Calculated properties

Q: What does PBE+U give for Cr2MgSr2O7 [P-421m]?
A: The total magnetic moment per atom is 0.33 Bohr magnetons per atom.

Task: estimate the PBE result for CoBaSi [P21/c].
Answer: calculated gap between occupied and unoccupied bands at the sampled k-points (may overestimate the band gap, reported as 0 below 0.1 eV) 0.00 eV

Task: estimate the AM05 result for body-centered cubic W.
Answer: bulk modulus B0 335 GPa
As measured, it has a bulk modulus of 323 GPa (bcc).

Task: estimate the PBE result for TaScCa2O6 [Pmm2] (at the lattice parameters of Pb2ScTaO6).
Answer: average nearest-neighbor distance 2.037 Å and mean distance between the calcium site and the 6 closest atoms 2.560 Å